At the r2SCAN on HSE06 geometries level, the In-Ga pair (InSi–GaSi) in Si-I (charge -1, spin 1/2, about C3v symmetry, nucleus: Si with 4 Si at 2.35 to 2.36 Å, 7.94 Å from the atom with the most spin, mean of 3 alike) (remark: the isotropic part lacks core polarization) shows a ²⁹Si isotropic hyperfine coupling constant of -9.73 MHz and a ²⁹Si dipolar hyperfine coupling T (A∥ = a_iso + 2T) of -1.55 MHz.